CdRh2Ge [Fm-3m]; r²SCAN; density: 10.82 g/cm³; energy above competing phases: 141 meV/atom; cohesive energy: 4.22 eV/atom; states at Fermi level: 0.61 per eV per atom
Y4PbS2 [Cmcm]; r²SCAN; density: 5.88 g/cm³; energy above competing phases: 26 meV/atom; cohesive energy: 5.16 eV/atom; states at Fermi level: 0.79 per eV per atom
Zn2MgSe2S [Cmc21]; r²SCAN+rVV10; net magnetic moment: 0.00 μB/atom
Rh4Y2Li3 [P-3m1]; r²SCAN; density: 6.88 g/cm³; energy above competing phases: 124 meV/atom; cohesive energy: 4.25 eV/atom; states at Fermi level: 0.69 per eV per atom
Al2CuIr [Cmme]; r²SCAN+rVV10; bulk modulus: 196 GPa
V3TiC [Pnma], O interstitial (O_i); r²SCAN; binding energy of one added O atom: 5.35 eV; volume that one added O atom takes up: 3.2 Å³; change of the cell's net moment with one O atom added: 0.00 μB
NiV2Te2O10 [P-1], element: V; PBEsol+U+V (U and V by linear response); largest moment of an atom by PBEsol+U+V: 1.72 μB
alpha-strontium metatantalate; r²SCAN (on a learned potential's structures, which DFT didn't relax again where its forces were small, with any size correction from that potential's own relaxations) (remark: here with no correction for the supercell's size); migration barrier for O by vacancies along the easiest path: 1.13 eV
ordered Ga0.5Al0.5Sb [R3m], substitutional Cr on the Ga site (Cr_Ga); the study of a defect (r²SCAN, against HSE06's band edges); defect's formation energy in mid-gap, under the growth that favours it: 1.42 eV; defect's formation energy in mid-gap on its cheapest site, under the growth that favours it: 1.42 eV
Al3Zn3Hf2 [Pmmm]; r²SCAN; net magnetic moment: 0.00 μB/atom
BaMg2P2 [P-3m1]; r²SCAN+rVV10; net magnetic moment: 0.00 μB/atom
Bi3Pb5 [I4/mcm]; r²SCAN+rVV10; net magnetic moment: 0.00 μB/atom
ordered Hf0.75Ti0.25N [R-3m], (01-18) slab; r²SCAN; adsorption energy of F by r2SCAN: -2.919 eV
SnRu3Hf3As2 [P-62m]; r²SCAN; volume: 17.0 Å³/atom
TlCu2Gd2 [Cmmm]; r²SCAN; bulk modulus: 70 GPa
AgKSe [Cmcm], nonmagnetic calculation; r²SCAN+rVV10; computed band gap: 2.06 eV
Ti2CdO5 [Cmcm]; r²SCAN; depth of the self-trapped hole's level: 1.71 eV; hole self-trapping energy: 0.522 eV
ordered Sn0.5Ge0.5O2 [Cmmm]; G0W0 with the Wannier-Mott model (from r²SCAN) (remark: with the binding by the Wannier-Mott model); computed optical gap by G0W0 and the Bethe-Salpeter equation: 3.35 eV; energy of the lowest direct exciton by G0W0 and the Bethe-Salpeter equation: 3.35 eV
zinc-blende ZnSe [F-43m]; G₀W₀@r²SCAN (with r²SCAN's spin-orbit coupling added); computed least direct gap by G0W0 with spin-orbit coupling: 2.70 eV; computed excess of the least direct gap over the band gap by G0W0 with spin-orbit coupling: 0.00 eV
Sr2Ta5O9 [P4/mmm]; r²SCAN; bulk modulus: 213 GPa
Sb3AsTe6 [Pmc21], (001) slab; r²SCAN+rVV10 (remark: from the mean of two unlike faces); semilocal electron affinity: 4.25 eV; semilocal ionisation energy: 4.67 eV
Lu2Co2P2N [C2/m]; r²SCAN; shear modulus: 79 GPa; Young's modulus: 199 GPa
SnHgAg2TeSe3 [Cm], (110) slab; r²SCAN+rVV10; surface energy: 0.36 J/m2
cubic aluminum phosphide, start: r²SCAN; G₀W₀@r²SCAN; least direct gap by G0W0 from r2SCAN: 4.46 eV; excess of the least direct gap over the band gap by G0W0 from r2SCAN: 1.81 eV; vs experiment: smallest direct gap = 3.63 eV (zincblende, at zone centre, extrapolated to 0 K)